{"compound": "initially bare amorphous HfO2, after replacing 5.0 O per nm² by 2 Cl each", "system": "1.20 nm² cell", "method": "HSE06//r2SCAN+rVV10", "remark": "a rebuilt layer, which a real surface needn't reach; one patch of a glass that a learned potential made", "valence band maximum of the slab's upper half relative to vacuum [eV]": -8.90, "LUMO energy of the top half of the slab with respect to the vacuum level [eV]": -3.86}